As measured, H2 Li1 N1 (I-4) has a formation enthalpy of -43.5 kcal/mol (298 K). At the MACE-MPA-0+D3(BJ) (machine-learned potential) level, H2 Li1 N1 [P4$_2$/ncm] shows a formation energy per atom of -0.64 eV/atom.